{"compound": "polar orthorhombic (Pca21) Hf0.5Zr0.5O2 with N on 3.12% of the anion sites and compensating vacancies on 1.56% of the O sites", "system": "(001) film at -2% biaxial strain, one quasi-random Hf16Zr16O61N2 cell, single domain, axis 1 the long one and 3 along the polarization as counted from fluorite", "method": "r2SCAN+rVV10", "remark": "not checked against measurements", "31 component of the piezoelectric stress tensor e [C/m2]": -0.63, "32 component of the piezoelectric stress tensor e [C/m2]": -1.54, "15 component of the piezoelectric stress tensor e [C/m2]": 0.01, "24 component of the piezoelectric stress tensor e [C/m2]": 0.79}
{"compound": "lithium- and tantalum-codoped wurtzite GaN, with 16.7% and 16.7% of cation sites occupied, respectively", "system": "unstressed single-domain crystal, disorder represented by a single Ga₃₂Li₈Ta₈N₄₈ quasirandom cell", "method": "r2SCAN+rVV10", "remark": "not checked against measurements", "31 component of the piezoelectric stress tensor e [C/m2]": -0.39, "15 component of the piezoelectric stress tensor e [C/m2]": -0.23, "clamped-film piezoelectric coefficient e31,f [C/m2]": -0.90}
{"compound": "ZrO₂:(Si,Ti) in the polar Pca2₁ phase, on 3.12% and 3.12% of cation sites respectively", "system": "cell and ions relaxed to zero stress, single Zr₃₀SiTiO₆₄ SQS cell, single-domain state, 1 along the long axis, 3 along P measured from the fluorite phase", "method": "HSE", "remark": "not checked against measurements; the polar phase is strongly distorted", "31 component of the piezoelectric stress tensor e [C/m2]": -1.48, "32 component of the piezoelectric stress tensor e [C/m2]": -1.87, "15 component of the piezoelectric stress tensor e [C/m2]": -0.23, "24 component of the piezoelectric stress tensor e [C/m2]": 1.07}
{"compound": "sodium- and indium-codoped wurtzite ZnO, with 25% and 25% of cation sites occupied, respectively", "system": "unstressed single-domain crystal, disorder represented by a single Zn₂₄Na₁₂In₁₂O₄₈ quasirandom cell", "method": "HSE", "remark": "not checked against measurements", "31 component of the piezoelectric stress tensor e [C/m2]": -0.38, "15 component of the piezoelectric stress tensor e [C/m2]": -0.40, "clamped-film piezoelectric coefficient e31,f [C/m2]": -1.64}